Calculated properties

We ran r²SCAN with spin–orbit coupling on negative charge carriers (e⁻) in CuHg2GaSe4 [I-42m, No. 121] (remark: The undoped crystal's own electrons and holes change the coefficient by 10 μV/K or more up to 10¹⁸ per cm³ at 300 K, up to 10¹⁹ at 600 K and up to 10¹⁹ at 900 K, and the second set's often at heavier doping and lower temperature too. Those values hang on the gap, and on giving electrons and holes the same relaxation time. r2SCAN can close a real gap) and found that its thermopower at 900 K for a doping level of 1e+18 cm⁻³ is -63 uV/K and its thermopower at 900 K for a doping level of 1e+19 cm⁻³ is -76 uV/K.
When BaZnTi2O6 [C2/c] is calculated with r2SCAN, the highest polar LO phonon frequency is 891 1/cm.